DFT results

Ba5Al5P (barium aluminum phosphide) (P-6m2) / DFT-r2SCAN / shortest Al–Al distance: 2.70 Å / minimum barium–phosphorus bond distance d_min: 3.43 Å / minimum barium–aluminum bond distance d_min: 3.44 Å
KSeF6 (R-3m) / DFT-r2SCAN / energy above the convex hull: 48 meV per atom / cohesive energy per atom: 3.15 eV/atom / theoretical density: 3.27 g/cm3
Cu2MnSb (copper manganese antimonide) (P4/mmm) / DFT-r2SCAN / formation enthalpy: 0.0 eV/atom
Ca3MgSn2 intermetallic (Ibam) / DFT-r2SCAN / minimum magnesium–tin bond distance d_min: 3.04 Å / minimum calcium–tin bond distance d_min: 3.12 Å